{"compound": "tetragonal Ti3ZrPb4O12(3 1 0) slab", "space_group": "I4mm, No. 107", "system": "top layer a half-occupied layer of O, then Pb, from the bulk band edges", "method": "HSE06 hybrid DFT", "valence band maximum below the vacuum level [eV]": 5.86}
{"compound": "orthorhombic ZnCdO2(1 1 0) slab", "space_group": "Pna2_1, No. 33", "system": "top layer ZnO, then ZnO, from the bulk band edges", "method": "HSE06 hybrid DFT", "valence band maximum below the vacuum level [eV]": 7.15}